DFT results

Within DLPNO-CCSD(T)/CBS//B3LYP-D4 plus ωB97M-V/SMD solvation with no outer waters and a literature proton hydration energy, the aqueous equilibrium [Rh(OH)2(H2O)4]⁺ ⇌ [Rh(OH)3(H2O)3] + H⁺ (remark: the same calculation in ωB97M-V/SMD missed its lab check; the method's mean absolute error on like measurements is 4.4 log units) is found to have a pKa value at 25 °C of 6.6.

Within B2GP-PLYP-D3(BJ)//ωB97X-D3(BJ), gas-phase Mo(CO)(PH3)⁺ production via e⁻ + Mo(CO)2(PH3) → Mo(CO)(PH3)⁺ + CO + 2e⁻ (remark: not checked against measurements) is found to have a minimum energy thermochemically required for the reaction at 0 K of 8.81 eV.

the aqueous cleavage of the As-O bond of As(OH)2-OAs(OH)2 (a cluster model of the native oxide of a III-V compound of As) by F⁻ (3 further explicit waters, etchant at 1 mol/L, associative path) was studied in LC-ωPBE-D3(BJ)/SMD//B3LYP-D4 (remark: this method missed its lab check; the change with temperature is unreliable), where its log10 of the Eyring rate constant per bond (s⁻¹) at 80 °C and 1 M etchant equals 1.2.

the gas-phase reaction AlEt3 + H2S → AlEt2(SH) + C2H6 was studied in transition-state theory on CCSD(T)//PBE0-D3(BJ) (remark: not checked against measurements; the barrier from the reactants' complex may be much higher), where its log10 of the pseudo-first-order rate constant in s⁻¹ at 100 Pa of co-reactant and 200 °C equals 0.2, its log10 of the pseudo-first-order rate constant in s⁻¹ at 100 Pa of co-reactant and 300 °C equals 0.6 and its log10 of the pseudo-first-order rate constant in s⁻¹ at 100 Pa of co-reactant and 400 °C equals 0.9.

An O atom (neighbours Zn at 1.89 Å (which has 4 O), Zn at 1.92 Å (4 O), Zn at 1.96 Å (4 O), Zn at 2.04 Å (5 O); 3.36 Å from the defect) at an O vacancy (charge +2; the missing O was bonded to 4 Zn; nearest metals Zn at 1.7 Å, Zn at 2.1 Å, Zn at 2.9 Å, Zn at 2.9 Å and Zn at 3.0 Å) in amorphous In-Zn oxide (In:Zn = 1:5) was studied in LAK on r2SCAN geometries (remark: such values missed their lab check; a learned potential made the glass), where its ¹⁷O C_Q equals 1.45 MHz and its quadrupolar asymmetry parameter ηQ equals 0.88.

Within HSE06, the (C_i–In_Si) defect complex in c-silicon (charge 0, spin 1/2, about Cs symmetry) (remark: sensitive to the k-mesh) is found to have a total net spin on carbon atoms of 0.56 electrons, a total net spin on indium atoms of 0.00 electrons and a total net spin on silicon atoms of 0.44 electrons.

Within r2SCAN+rVV10, monoclinic (P21/c) ZrO2 with Ge on 6.25% of the cation sites, with the dopants filling adjacent cation planes in turn, normal to the polar phase's b axis (stress-free, Zr30Ge2O64 cell) (remark: not checked against measurements) is found to have an energy difference from the polar Pca2_1 phase, E − E(Pca2_1) of -27.7 meV per formula unit.

An O atom (bonded to 2 Ga and 1 Zn at 1.82 to 1.94 Å) in InGaZnO4 in the amorphous phase (defect-free, quenched sample 7) was studied in HSE06 on r2SCAN geometries (remark: such values missed their lab check; a learned potential made the glass), where its ¹⁷O C_Q equals 3.93 MHz.

The point defect C_O in ordered Hf0.5Zr0.5O2 in Pc, monoclinic (polar orthorhombic phase, Hf and Zr in alternate (001) planes, charge +1, spin 1/2, on the O site with 2 Hf and 2 Zr at a mean 2.19 Å, about C1 symmetry, nucleus: Hf with 6 O at 2.02 to 2.36 Å and 1 C at 2.53 Å, 2.53 Å from the atom with the most spin) was studied in HSE06 (remark: this charge is never the stable one), where its Voronoi spin population of the atom equals 0.039 electrons, its s-orbital spin population in the atom's PAW sphere equals 0.001 electrons, its p-projected spin magnetization within the atom's PAW sphere equals 0.004 electrons and its integrated d spin density inside the atomic PAW sphere equals 0.024 electrons.

Within ωB97M-V//ωB97X-D3(BJ), the gas-phase dissociative ionization e⁻ + Si(NH2) → Si + NH2⁺ + 2 e⁻ (remark: not checked against measurements) is found to have a minimum energy thermochemically required for the reaction at 0 K of 15.54 eV.

Within r2SCAN+rVV10, (001)-oriented polar orthorhombic ZrO2 (space group Pca2_1) between short-circuited titanium-terminated TiN(111) electrodes (4 cation planes thick, rock-salt TiN strained to fit the film, abrupt single-domain model, polarization counted from cubic fluorite, polarity named as it started, planes counted from the interface that the polarization points away from) (remark: not checked against measurements; the film distorted out of its phase) is found to have an out-of-plane component of the cation–anion relative polar displacement for cation layer 2 of 0.10 angstrom and an out-of-plane component of the cation–anion relative polar displacement for cation layer 3 of 0.16 angstrom.

Within r2SCAN + spin-orbit coupling + Boltzmann transport with a constant mean free path, SrSnP in P4/nmm, tetragonal (r2SCAN structure) (remark: not checked against measurements; without dispersion, so weakly bound layers or chains may lie too far apart) is found to have a [ρ(B) − ρ(0)]/ρ(0) (orbital, B ⊥ J, mean of three axes, Bλ = 100 T nm) of 0.55 %, a [ρ(B) − ρ(0)]/ρ(0) (orbital, B ⊥ J, mean of three axes, Bλ = 1000 T nm) of 18 %, an ordinary (orbital) longitudinal magnetoresistance averaged over three axes at a field–mean-free-path product of 100 T nm of 0.12 % and an ordinary (orbital) longitudinal magnetoresistance averaged over three axes at a field–mean-free-path product of 1000 T nm of 4.0 %.

Within r²SCAN, an O atom (bonded to 1 In and 2 Ga; 3.35 Å from the defect) at an O vacancy (charge +2; the missing O was bonded to 1 In, 1 Ga and 2 Zn; nearest metals Zn at 2.4 Å, Zn at 2.4 Å, Ga at 2.6 Å, Zn at 3.3 Å and Ga at 3.4 Å) in amorphous phase of In-Ga-Zn-O with 1:1:2 cation stoichiometry (remark: not checked against measurements; a learned potential made the glass; includes a lasting rearrangement of the glass; without the cell's charged background, about 0.2 eV higher per unit of positive charge; with the core hole its sign may differ) is found to have an initial-state O 1s core-level shift (CLS) from the mean O binding energy in the defect-free film of 0.07 eV and an initial-state chemical shift of the O 1s XPS binding energy from the same atom's defect-free value of -0.70 eV.

Within r2SCAN with semicore states, an O atom (bonded to 3 In and 1 Zn at 2.07 to 2.18 Å) in amorphous phase of In-Ga-Zn-O with 2:1:2 cation stoichiometry (defect-free, quenched sample 4) (remark: such values missed their lab check; a learned potential made the glass) is found to have a ¹⁷O C_Q of 1.64 MHz.

RuO4 bound to hydroxylated bixbyite-phase Y2O3(111), areal density of bridging OH 3.1/nm² (coverage 0.52 per nm², intact) was studied in r2SCAN+rVV10 (remark: not checked against measurements; the gap nearly closes, so it's sensitive to the cell and method), where its adsorption energy E_ads (negative = exothermic) equals -1.60 eV.

the reaction Ru(CH3CH)Cp(CO)2* → RuCp(CO)2* + CH3CH* on Ru(10-15) was studied in RPBE//rev-vdW-DF2 (remark: this method puts whole depositions too far uphill), where its reaction energy with each species adsorbed separately equals -1.82 eV.

Within optB88-vdW//rev-vdW-DF2, the transfer of one hydrogen atom from adsorbed CHOH to the Mo/N-terminated β-Mo2N(001) surface to leave adsorbed HCO (remark: not checked against measurements; the program warned about an electronic state) is found to have a reaction energy with each species adsorbed separately of -1.05 eV.

Within r2SCAN+rVV10, tetrakis(dimethylamido)molybdenum adsorbed on a full inhibitor layer of (dimethylamino)trimethylsilane (bound by SiMe3(NMe2) → SiC5H14N* + ½ H2; 2.0 per nm²), less one molecule per cell, on Mo (110), bare (1.54 nm² cell) is found to have a d_min(N_molecule–Mo_surface) of 2.20 angstrom, a minimum distance between molybdenum atoms of the molecule and surface molybdenum atoms of 2.78 angstrom, a vertical distance of the precursor's Mo above the undisturbed layer's highest heavy atom of -2.3 angstrom and a sum of the Bader net atomic charges over the adsorbed molecule of -0.79 e.

An H atom (neighbours Ga at 1.65 Å (which has 3 O), Zn at 1.94 Å (3 O); nearest O at 2.65 and 2.81 Å) at an O vacancy holding one H (charge +1; as H on metal; the missing O was bonded to 2 Ga and 2 Zn; nearest metals Ga at 1.9 Å, Zn at 2.1 Å, Zn at 2.5 Å, Ga at 3.0 Å and Zn at 3.1 Å) in amorphous In-Ga-Zn oxide (In:Ga:Zn = 1:3:6) was studied in r²SCAN (remark: such values missed their lab check, which had only other elements; a learned potential made the glass), where its C_Q(²H) equals 0.047 MHz and its quadrupolar asymmetry parameter ηQ equals 0.56.

The reaction Ni* + PMe3(g) → Ni(PMe3)* at the added Ni atom (originally bonded to 4 Cl) on NiCl2(10-14) with one added NiCl2 unit (1.44 nm² cell) was studied in r2SCAN+rVV10 (remark: not checked against measurements; another spin state is close in energy), where its energy change on ligand uptake equals -2.33 eV.

Within HSE06 on r2SCAN+rVV10 geometries, wurtzite AlN with Ti on 4.17% of the cation sites and C on 4.17% of the anion sites (stress-free, one quasi-random Al46Ti2C2N46 cell, uniform polarization reversal through the layered hexagonal structure) (remark: not checked against measurements) is found to have an energy barrier for polarization reversal of 201.1 meV per formula unit.

Within PBEsol on rescaled r2SCAN geometries, an unsupported Ø 0.46 nm nanowire with [100] axial orientation, made of NiAl (nickel monoaluminide) in Pm-3m, cubic (4 atoms per repeat, as Al2Ni2) (remark: the relaxation wasn't fully converged; its moments gain little, and may vanish with more k-points) is found to have an electronic density of states at the Fermi energy, N(EF) of 1.16 states/(eV atom).

Within B2GP-PLYP-D3(BJ)//ωB97X-D3(BJ), the gas-phase DI channel e⁻ + GeCl3(NiPr2) → 2e⁻ + GeCl2(NiPr2)⁺ + Cl (remark: not checked against measurements) is found to have a minimum energy thermochemically required for the reaction at 0 K of 10.74 eV.

Within PBE0-D3(BJ)//ωB97X-D3(BJ), gaseous PbH (name: lead monohydride) (remark: not checked against measurements) is found to have a vertical ionization potential of 7.30 eV, an IP_ad of 7.31 eV, an EA (vertical) of 0.88 eV, an electron affinity (adiabatic) of 0.90 eV and an anion vertical detachment energy of 0.90 eV.